crystal  symmetry  method  bulk modulus [GPa]
Ca3CdF4Cl4  Pm  SevenNet-0+D3(BJ) (machine-learned potential)  28
Hf1 Ir2 Y1  P4/mmm, No. 123  SevenNet-l3i5 (machine-learned potential)  155
B4CO4  I-4  DFT-PBEsol  258
Hf1 Ni2 Ti1 W2  Imm2, No. 44  DFT-HSE06  202
TaWMo4  Cmmm  PET-OMat-S (machine-learned potential)  250
Ga2 In1 Mg2 Ru1  C2/m, No. 12  HISS  94
Ni2 Y1 Zr2  I4/mmm, No. 139  DFT-HSE06  103
A15 V₃Pd  -  DFT-r2SCAN  213
Ni1 Y1 Zr2  P4mm, No. 99  MACE-MPA-0 (machine-learned potential)  80
Ag3 Mg2 Y1  P4/mmm, No. 123  HSE12s  59
Ag1 Sc1 Se4 Si1  I4̄, No. 82  DFT-PBEsol  33
Al1 Cu2 In1 O4  C2/m, No. 12  DFT-r2SCAN  159